PBE activation and segregation energies in a Korhonen-type stress, solute and void model gives Cu_(1−x)Mg_x (x = 0.072%) with 200 nm crystallites and Σ5(310) grain boundaries a log10 lifetime (h) of 5.82.
PBE with saddles gives 2 nm of TiN with Σ5(210) boundaries lined with Sc and S a log10 lifetime (h) of 5.47, a solution energy of copper of 1.08 eV, a copper migration energy of 0.898 eV and a boundary energy σGB of 0.131 J/m2.
PBE activation and segregation energies in a Korhonen-type stress, solute and void model predicts that Cu with 0.22% Zr, 60 nm grains and Σ5(310) boundaries has a log10 lifetime (h) of 6.34.